{"compound": "sulvanite-type Cu3TaSe4", "method": "r²SCAN+rVV10", "total magnetic moment per atom [μB per atom]": 0.00}
{"compound": "NiSiTe", "space_group": "F-43m", "system": "wavelength: 633, thickness: 10", "method": "PBEsol", "volume-normalized absorption cross-section of a small spherical particle in water, averaged over λ = 400–700 nm [μm² per μm³]": 12.0, "volume-normalized absorption cross-section of a small spherical particle in water, averaged over λ = 700–1350 nm [μm² per μm³]": 3.1, "mean interband contribution to Im ε between 800 and 2500 nm": 68.8}
{"compound": "Hg3Ga2S2Br4", "space_group": "C2/m", "method": "r²SCAN+rVV10", "total magnetic moment per atom [μB per atom]": 0.00}
{"compound": "Sc4Pd3Si5", "space_group": "Pm", "method": "r²SCAN", "formation energy [eV atom⁻¹]": -0.88}